First-principles data

compound	symmetry	system	theory	remark	defect formation energy [eV]
CuSrP	P-6m2, hexagonal	neutral helium at an interstitial site (He_i), supercell size: 24 atoms, reference: pure elements	PET-OMAD-S (machine-learned potential)	-	0.93
Ta3ZrC4	I4/mmm, tetragonal	neutral tantalum vacancy (V_Ta) (site 2 of 2), supercell size: 32 atoms, reference: pure elements	GGA-PBEsol	-	5.29
ordered ZnSi0.5Ge0.5P2	I-4, tetragonal	neutral phosphorus antisite on the zinc site (P_Zn) (site 1 of 2), supercell size: 40 atoms, reference: pure elements	LDA	doubtful: it includes the strain energy of another functional's geometry	3.15
AgAu3Sr2	Cm, monoclinic	neutral gold vacancy (V_Au) (site 3 of 3), supercell size: 24 atoms, reference: pure elements	HSE06	doubtful: it includes the strain energy of another functional's geometry	1.19
double perovskite PtNiLa2O6	-	neutral oxygen vacancy (V_O) (site 3 of 3), supercell size: 40 atoms, reference: pure elements	GGA-PBEsol	-	2.85
ScCaSe2	P4/nmm, tetragonal	neutral selenium vacancy (V_Se) (next to 5 Ca and 1 Sc), supercell size: 32 atoms, reference: pure elements	rMS-RPBEl	doubtful: it includes the strain energy of another functional's geometry	3.93
AgCs2F5	P4/mmm, tetragonal	neutral fluorine vacancy (V_F) (5-fold site), supercell size: 32 atoms, reference: pure elements	GGA-PBEsol	doubtful	1.54
SnCa2S4	Ama2, orthorhombic	neutral tin antisite on the calcium site (Sn_Ca) (5-fold site), supercell size: 28 atoms, reference: pure elements	optB88-vdW	doubtful: it includes the strain energy of another functional's geometry	3.69
Sc3AlO6	C2/m	neutral Sc vacancy (6-fold site), 40-atom cell, from the pure elements	r²SCAN	-	12.65
InCa6O8	Fm-3m, cubic	neutral oxygen vacancy (V_O) (5-fold site), supercell size: 30 atoms, reference: pure elements	GGA-PBEsol	-	0.71
Zn3Be2SSe4	Cm, monoclinic	neutral sulfur interstitial (S_i), supercell size: 30 atoms, reference: pure elements	HSE06	doubtful: it includes the strain energy of another functional's geometry	1.50
YAuIn	P31m	neutral Y-on-In antisite, 27-atom cell, from the pure elements	MACE-MPA-0 (machine-learned potential)	-	0.50